| Crystal | Symmetry | Case | Functional | Cell volume per atom [Å3/atom] |
|---|---|---|---|---|
| monoclinic AuAl₂Bi₂ intermetallic | C2/c, monoclinic | -1% [001] uniaxial strain | GGA-PBEsol | 23.3 |
| Zn4ZrSb2As2 | P4/mmm | - | r²SCAN | 22.5 |
| rhombohedral AuSbS₂ | R3̄m, rhombohedral | - | PET-OMAD-S (machine-learned potential) | 19.8 |
| orthorhombic InGaAlSb₃ (indium gallium aluminum antimonide) | Imm2, orthorhombic | - | vdW-DF-cx | 31.6 |